First-principles data

- amorphous SiO₂ surface with an OH density of 4.1 nm⁻², reaction O-H* + Ru(EtCp)2 → O-Ru(EtCp)* + EtCpH (Ru(EtCp)2 = bis(ethylcyclopentadienyl)ruthenium) at a full inhibitor layer of benzotriazole (bound by benzotriazole + OH* → C6H4N3* + H2O; 2.1 per nm²), 1.45 nm² periodic slab, gas held at 10 Pa: transition-state theory on HSE06-D3(BJ)//r2SCAN+rVV10 (remark: not checked against measurements; one patch of a glass that a learned potential made; the separated products may be too high; the slab has a lower form; with estimated vibrations) Arrhenius desorption energy E_des of the gaseous product, T = 250 °C 0.99 eV, base-10 logarithm of the product desorption rate constant in s⁻¹ at 250 °C 8.2
- β-Si3N4(0001) with 6.0 OH and 6.0 NH per nm², carrying the product of Ru(dmbd)(CO)3 → Ru(dmbd)(CO)2* + CO, reaction Ru(dmbd)(CO)2* + H2 → Ru(dmbd)(CO)2(H2) (which leaves the surface), 1.50 nm² periodic slab, gas held at 10 Pa: transition-state theory on optB88-vdW//r2SCAN+rVV10 (remark: not checked against measurements; the slab has a lower form) Arrhenius desorption energy E_des of the gaseous product, T = 250 °C 0.54 eV, base-10 logarithm of the product desorption rate constant in s⁻¹ at 250 °C 12.2
- amorphous HfO₂ surface with an OH density of 6.7 nm⁻², reaction O-H* + SiMe3(NMe2) → O-SiMe3* + HNMe2 (SiMe3(NMe2) = (dimethylamino)trimethylsilane), 1.19 nm² periodic slab, gas held at 10 Pa: transition-state theory on optB88-vdW//r2SCAN+rVV10 (remark: not checked against measurements; one patch of a glass that a learned potential made; other bonds change too) Arrhenius desorption energy E_des of the gaseous product, T = 250 °C 0.64 eV, base-10 logarithm of the product desorption rate constant in s⁻¹ at 250 °C 10.6